First-principles data

We ran RPBE ΔSCF on r2SCAN+rVV10 geometries on an F atom (bonded to C, and to W of the surface; one of 3 alike) of intact adsorbed hexafluorobutadiene on bare W(110) (coverage 0.88 per nm²) (remark: not checked against measurements; at best metastable, as a reacted form is lower) and found that its ΔE_B(F 1s) + Φ(adsorbate-free surface), relative to the average over 3 F bonded to C in gaseous C4F6 is -4.08 eV.
When substitutional vanadium on the Si site neighboring a C-on-Si antisite in 4H-silicon carbide (4H polytype, charge -1, spin 1, on the quasi-cubic site of Si and the quasi-cubic site of Si, about C1 symmetry, nucleus: C with 4 C at 1.61 to 1.68 Å, part of the defect, 3.06 Å from the atom with the most spin) is calculated with HSE06, the ¹³C hyperfine tensor eigenvalue with the smallest absolute value is 13.0 MHz, the ¹³C hyperfine tensor eigenvalue with the second-largest absolute value is 13.2 MHz, the ¹³C hyperfine principal value A_zz (largest in magnitude) is 16.3 MHz and the core spin-polarisation contribution to the ¹³C Fermi contact term is -0.57 MHz.
When O-site vacancy in amorphous quaternary In–Sn–Zn–O, In:Sn:Zn = 1:1:1 (mean over 3 sites with 2 Sn + 1 Zn around the O site, Fermi level at the conduction band minimum, against ½O2) is calculated with HSE06 (remark: a learned potential made the glass; not checked against measurements), the formation energy at charge +2 is 1.86 eV.
We ran ωB97X-D3(BJ) on gaseous Cu(thd)2⁺ (triplet, cation of: bis(2,2,6,6-tetramethyl-3,5-heptanedionato)copper) (remark: a ground state's spin is unsure) and found that its energy of zero-point vibrations is 15.457 eV.
We ran HSE06-D3(BJ)//r2SCAN+rVV10 on the etch step (*N)SiF3 + HF(g) + H2O(g) → *NH + H2O(g) + SiF4(g) (HF breaking the last Si-N back bond, with H2O as the proton's relay; once the site has reacted with 2 HF; the site also has a dative bond) on β-Si3N4(0001) surface with 6.0 NH2 and 6.0 NH groups per nm² (1.50 nm² cell) (remark: not checked against measurements; the reference surface relaxed to a lower form) and found that its overall reaction energy, separated reactants to separated products is -0.46 eV, its energy change from the separated reactants to the products as adsorbed, desorption not included is -1.85 eV and its combined desorption energy of the two gas-phase products is 1.39 eV.
We ran transition-state theory on rev-vdW-DF2//r2SCAN+rVV10 on the ligand transfer F* + AlCl(CH3)2 → CH3* + AlFCl(CH3), which hands CH3 to a top Al atom (originally bonded to 5 F) on α-AlF3(11-20) (1.39 nm² cell) (remark: r2SCAN+rVV10 missed its lab check on barriers; a higher saddle may lie on the way; a lower path may exist; the products lie above the transition state) and found that its base-10 logarithm of the forward rate constant in s⁻¹ at 150 °C, with the adsorbed state as the initial state is 8.0, its base-10 logarithm of the forward rate constant in s⁻¹ at 250 °C, with the adsorbed state as the initial state is 9.0 and its base-10 logarithm of the forward rate constant in s⁻¹ at 350 °C, with the adsorbed state as the initial state is 9.6.
We ran CCSD(T)//ωB97X-D3(BJ) on ReCl5 + Si2H6 → Re(SiH3)Cl4 + SiH3Cl (silylation, gas phase) (remark: not checked against measurements; strong spin-orbit coupling is left out) and found that its H(products) − H(reactants) at 298 K is -62.8 kJ/mol.
When the reaction (CH3)2NNH2* → N(CH3)2* + NH2* on Ir(111) precovered with 1.9 hfac per nm² (1.61 nm² cell, hfac: hexafluoroacetylacetonate) is calculated with harmonic transition-state theory on optB88-vdW//rev-vdW-DF2 (remark: the same calculation in rev-vdW-DF2 missed its lab check on clean surfaces' barriers; may be too fast, as any rise to the separated fragments isn't counted), the log10 of the forward rate coefficient in s⁻¹ at 200 °C is 11.4, the log10 of the forward rate coefficient in s⁻¹ at 300 °C is 11.8 and the log10 of the forward rate coefficient in s⁻¹ at 400 °C is 12.2.
When the aqueous conversion of [Ni(C10H13N2O8)]⁻ (distorted octahedral, triplet, ligand bound by 2 amine N and 4 carboxyl O, protonated at carboxyl O) to [Ni(C10H13N2O8)(H2O)]⁻ (octahedral, triplet, ligand bound by 2 amine N and 3 carboxyl O, protonated at carboxyl O) (balanced by liquid water; ligand, in any protonation state: ethylenediaminetetraacetate) is calculated with r2SCAN-D4/SMD//B3LYP-D4 with no outer waters (remark: not checked against measurements), the standard ΔG at 25 °C is 3.0 kJ/mol.
We ran r2SCAN molecular dynamics on the recoil ejection of HfF from the surface of initially bare amorphous HfO2, then modified (added HF: 0.8 per nm²) (kick along the outward normal to the group HfF as a whole, which has 5 Hf-O bonds to the surface and whose Hf lies 2.00 Å below the highest atom, 1.19 nm² cell at 0 K, one trajectory after a recoil of 27.29 eV, the departing fragment being the kicked atoms with any ligands that hung on them, less any that have broken away) (remark: a learned potential made the glass) and found that its total on-site magnetic moment of the departing fragment's atoms at 220.3 fs is 0.00 Bohr magnetons, its total on-site magnetic moment of the departing fragment's atoms at 245.8 fs is 0.02 Bohr magnetons and its total on-site magnetic moment of the departing fragment's atoms at 272.8 fs is 0.06 Bohr magnetons.
We ran PBEsol ΔSCF on HSE06 geometries on an O atom (bonded to 1 H at 0.97 Å, 2 Zn at 1.97 to 2.00 Å and 1 In at 2.44 Å; bonded to the added H; 1.1 Å into the amorphous InGaZnO4 from the interface) at an O vacancy with added H (charge +3; 0.3 Å into the amorphous InGaZnO4 from the interface) in a stack of bilayer model 2 of a-SiO2 on top of a-InGaZnO4 (remark: atoms' shifts narrowly missed their lab check; one small model of the interface; includes a wider rearrangement of the stack; atoms move off their sites; the passivant doesn't stay bonded at the defect) and found that its O 1s binding energy shift with respect to the same atom without the defect is 3.14 eV, its ΔE_B^initial(O 1s) vs. the same atom without the defect is 2.43 eV and its final-state component of the O 1s CLS vs. the same atom in the defect-free cell is 0.71 eV.
When rutile GeO2 (P42/mnm) with Ta on 4.17% of the Ge sites (1.5×10²¹ cm⁻³) (periodic array of neutral dopants, at the undoped r2SCAN lattice, no spin-orbit coupling) is calculated with TASK on r2SCAN geometries (remark: not checked against measurements), the electron–dopant coupling strength (RMS matrix element × cell volume, Δk = 0.73 Å⁻¹, 1.54 eV from the CB edge) is 30 eV Å³.
When 2H-MoS2 (space group P63/mmc) with Sb replacing 1% of the S atoms (3.7×10²⁰ cm⁻³) (bulk layered crystal, periodic array of neutral dopants, at the undoped r2SCAN+rVV10 lattice, site symmetry 3m) is calculated with r2SCAN+rVV10 (remark: not checked against measurements), the average Sb nearest-neighbor distance is 2.727 Å, the displacement Δr of Sb relative to the host lattice site is 0.40 Å and the mean nearest-neighbour distance at the substitution site in the pristine host is 2.405 Å.
When the Ruddlesden–Popper (RP) compound Sr5Ti4O13 ((001) film clamped to the lattice of LaNiO3, space group Ccce, the ideal Ruddlesden-Popper cell's axes a ≤ b) is calculated with LDA (remark: not checked against measurements), the a is 3.759 Å, the unit-cell dimension b is 3.759 Å, the lattice constant c is 36.226 Å, the volume per f.u. is 255.90 Å^3 and the mean interoctahedral B–X–B bond angle is 168.6 deg.
When the reaction O-Si(NMe2)3* + NH3 → O-Si(NH2)(NMe2)2* + HNMe2 (co-reactant's ligand exchange; following O-H* + Si(NMe2)4 → O-Si(NMe2)3* + HNMe2; the grafted Si is bonded to one O of the surface) on hydroxylated α-cristobalite SiO2(101) (single silanols, 4.9 OH/nm²) (1.63 nm² cell) is calculated with transition-state theory on r2SCAN+rVV10 (remark: this method missed its lab check on barriers; a higher saddle may lie on the way), the log_10 k(300 °C) for barrier crossing by the adsorbed reactant (k in s⁻¹) is -2.7 and the log_10 k(400 °C) for barrier crossing by the adsorbed reactant (k in s⁻¹) is -0.8.
We ran CCSD(T)//ωB97X-D3(BJ) on gaseous FeH(CO)3 (name: tricarbonylhydridoiron) (remark: not checked against measurements; a large triples correction) and found that its adiabatic ionisation energy is 7.87 eV.
We ran rev-vdW-DF2 on Al(CH3)I adsorbed on Al-terminated D023-ZrAl3(110) (remark: this method missed its lab check; some starts fell apart, so it may be short-lived) and found that its E_f (vs. Al(s), CH4(g), HI(g), H2(g)) is -1.63 eV.
When the elementary step COH* → CO* + H* on the Si-terminated (210) surface of HfSi (cell with b < c < a) is calculated with harmonic transition-state theory on r2SCAN+rVV10//rev-vdW-DF2 (remark: the same calculation in rev-vdW-DF2 missed its lab check on barriers), the log10 of the forward rate coefficient in s⁻¹ at 200 °C is 7.6, the log10 of the forward rate coefficient in s⁻¹ at 300 °C is 8.6, the log10 of the forward rate coefficient in s⁻¹ at 400 °C is 9.3 and the log₁₀(k_−1/s⁻¹), reverse step, per site with θ = 1 for each reacting adsorbate, T = 300 °C is 0.8.
We ran harmonic transition-state theory on rev-vdW-DF2 on the reaction MoH(EtCp)* → MoH* + (EtCp)* on Mo(110) (remark: this method missed its lab check on barriers; an adsorbate's ring lies on the surface, and has nearly left its metal; the saddle has no imaginary mode on a rigid slab) and found that its log10 of the forward rate coefficient in s⁻¹ at 200 °C is 7.6, its log10 of the forward rate coefficient in s⁻¹ at 300 °C is 8.6 and its log10 of the forward rate coefficient in s⁻¹ at 400 °C is 9.3.
We ran r²SCAN on a Zn atom (bonded to 4 O; 3.19 Å from the defect) at interstitial H (charge -1; as a hydroxyl; nearest metals Ga at 2.5 Å, Ga at 2.8 Å, Ga at 2.8 Å, Ga at 2.8 Å and Zn at 3.2 Å) in amorphous Ga-Zn oxide (Ga:Zn = 5:1) (remark: such values missed their lab check; a learned potential made the glass; metals trap two of the electrons) and found that its QCC C_Q for Zn-67 is 14.2 MHz and its EFG tensor asymmetry is 0.22.
We ran transition-state theory on ωB97M-V//r2SCAN+rVV10 on the reaction PH3(g) + CH3* → PH2* + CH4(g) (exchange with a surface group; the molecule's H atom bonds to the surface group's C atom, and the rest of the molecule stays on the surface) at a surface In atom on otherwise clean InAs(110) (a neighbouring As bears H, 1.57 nm² cell) (remark: not checked against measurements) and found that its log rate (base 10, s⁻¹ per free site) with the gas at 1 Torr as the initial state, at 400 °C is -2.3, its log rate (base 10, s⁻¹ per free site) with the gas at 1 Torr as the initial state, at 550 °C is -1.5, its log rate (base 10, s⁻¹ per free site) with the gas at 1 Torr as the initial state, at 700 °C is -0.9, its base-10 logarithm of the rate constant (s⁻¹) at 400 °C, with the adsorbed state as the initial state is 2.4, its base-10 logarithm of the rate constant (s⁻¹) at 550 °C, with the adsorbed state as the initial state is 4.1 and its base-10 logarithm of the rate constant (s⁻¹) at 700 °C, with the adsorbed state as the initial state is 5.2.
When substitutional F on the S site in Zn4SeS3 [P-43m, cubic] (an ordered alloy) is calculated with r2SCAN with HSE06 band edges (remark: the host's gap may be too narrow; this method missed its lab check), the charge-state transition level (+/-) referenced to the VBM is 2.22 eV and the charge-state transition level (+/-) under the CBM is 0.82 eV.
When non-polar orthorhombic (Pbcn) HfO2 with Al on 6.25% of the cation sites and Ta on 6.25% of the cation sites (clamped to the polar phase's (001) plane at 0% biaxial strain, in its own lowest orientation, one quasi-random Hf28Al2Ta2O64 cell) is calculated with r2SCAN+rVV10, the effective coordination number (ECN) of Al is 5.9, the mean interatomic distance from Al to its bonded neighbors is 1.971 Å, the effective coordination number (ECN) of Hf is 5.8, the mean interatomic distance from Hf to its bonded neighbors is 2.092 Å, the effective coordination number (ECN) of Ta is 5.8 and the mean interatomic distance from Ta to its bonded neighbors is 1.993 Å.
When calcia [Fm-3m, cubic] (in shear on (110) along [1-10], other stresses relaxed) is calculated with r²SCAN, the strain perpendicular to the slip plane at a shear strain of 1.4% is 0.0 %, the strain perpendicular to the slip plane at a shear strain of 3.5% is 0.2 %, the strain perpendicular to the slip plane at a shear strain of 7% is 0.6 % and the strain perpendicular to the slip plane at a shear strain of 10.5% is 1.4 %.